First-principles data

SiHCl₃ adsorbed on hydroxylated bixbyite In₂O₃(111) with 3.4 × 10¹⁴ bridging OH per cm², not dissociated, surface concentration 0.56E14 cm-2
functional: rev-vdW-DF2//r²SCAN+rVV10
remark: not checked against measurements
adsorption energy (negative if bound): -1.14 eV

one excess Y atom in amorphous Si-rich silicon nitride (SiN) hydrogenated to 13 at.% H, q = +3, average of the lowest-energy sites of the cells
functional: DFT (r2SCAN)
remark: the glass is a bond-switching model
net spin moment: 0.0 μB

α-cristobalite SiO2(101) with 4.9 single silanols per nm², etch step (*O)2SiCl2 + HCl(g) + H2O(g) → (*O)SiCl3 + *OH + H2O(g) (HCl breaking the Si-O back bond, with H2O as the proton's relay; once the site has reacted with 1 HCl), 1.63 nm² cell
functional: HSE06-D3(BJ)//r²SCAN+rVV10 with a CCSD(T) cluster correction
remark: not checked against measurements
reaction energy (from the separated reactants to the separated products): 0.72 eV
reaction energy (from the separated reactants to the adsorbed products, before desorption): 0.16 eV

bare h-La₂O₃(0001), band of the antisymmetric C-H stretch of CH3 bonded to N (the lower in wavenumber of 2 such; one mode per cell) at the reacting site after the step SiMe3(NMe2) → SiMe3* + NMe2*, in-plane cell area of 1.2 nm²
functional: r²SCAN+rVV10
remark: the product may have lower forms
mean length of the stretching bonds: 1.102 Å
Cartesian force constant between the bond's two atoms (along the bond): 26.9 eV/Å²